First-principles data

r2SCAN run on MnFe2Ni2(110) slab (space group #123), 3.5 Å slab finished: work function Φ = 4.35 eV
HSE06 run on SrCa4Mg, (110) slab, ~8 Å thick, indexed on the ordered crystal's axes, outermost Ca replaced by Ba finished: work function Φ = 2.52 eV
optB86b-vdW run on VSn2S6 (space group #148), freestanding sheet, number of layers: 2 finished: work function Φ = 6.20 eV
r2SCAN run on Rh3Ni4, (001) slab, ~12 Å slab cut parallel to the {100} planes of the cubic parent structure (remark: doubtful) finished: work function Φ = 5.08 eV